1. ordered VPtSe2.5Te1.5 in P3m1: HSE12 net spin moment 0.19 μ_B/atom
2. C20H12N4NiS8 in P-1, under 4 GPa pressure: rVV10 net spin moment 0.01 μ_B/atom
3. CsSiN in P4/nmm: DFT-PBEsol V/N 30.6 Å^3/atom
4. Ti2Au4Cd3 in P-3m1: DFT-r2SCAN bulk modulus B0 121 GPa
5. PdFeSe4 in P2_1/c: DFT-r2SCAN V/N 17.9 Å^3/atom
6. VCo3Ni2 in C2/m: N12 net spin moment 0.41 μ_B/atom
7. infinite-layer CuSrO2, -0.75% strain applied along the [001] axis: DFT-HSE06 V/N 13.1 Å^3/atom
8. Sr4Te3 in R-3m, -2.4% strain applied along the [1-100] axis: HSE12 V/N 40.7 Å^3/atom